DFT results

| compound | case | theory | remark | C_Q (e²qQ/h) of ¹⁷O [MHz] |
|---|---|---|---|---|
| amorphous indium gallium zinc oxide with an atomic ratio of In:Ga:Zn = 1:4:1 | O atom (bonded to 1 In, 2 Ga and 1 Zn; 3.51 Å from the defect) at interstitial H (charge +1; as a hydroxyl; nearest metals Ga at 2.2 Å, Zn at 2.4 Å, Ga at 2.7 Å, In at 2.8 Å and In at 2.9 Å) | HSE06 on r²SCAN geometries | such values missed their lab check; a learned potential made the glass; the sign means little, as η is near 1 | -1.62 |